First-principles data

| Crystal | Space group | Case | Theory | γ (relative to bulk and molecular H2) [J/m^2] |
|---|---|---|---|---|
| monoclinic ordered Sn0.25Si0.25Ge0.5 | C2/m | (100) face, H-terminated 6.8 Å slab | PBE | 0.249 |